Formula, Symmetry, System, Theory, Remark, Formation energy [eV]
ordered Ga0.75Al0.25P0.25Sb0.75, #25, "neutral antisite Sb on the Al sublattice, 32-atom supercell, referenced to the pure elements", PBEsol, -, 1.48
calcium lanthanum palladium arsenide CaLaPd5As2, #123, "neutral antisite As on the Pd sublattice (12-fold site), 36-atom supercell, referenced to the pure elements", r2SCAN+D3(BJ), -, 1.08
HfRh3B, Pm-3m, "neutral Hf vacancy, 35-atom cell, from the pure elements", MACE-MPA-0 (machine-learned potential), -, 4.37
Sc5AsSe4, #71, "neutral antisite Se on the Sc sublattice (site 2 of 3), 30-atom supercell, referenced to the pure elements", r2SCAN+D3(BJ)-ATM+SOC, doubtful: it includes the strain energy of another functional's geometry, 2.01